Calculated properties

According to r2SCAN, a randomly substituted solid solution of Y0.5Al0.5B2 (space group #191) (remark: The cell didn't keep the structure that is given, since its atoms moved up to 0.9 Å from their sites, so its values are those of a distorted form) has a mean bond length dav(Al–B) of 2.68 Å and a mean bond length dav(Y–B) of 2.66 Å.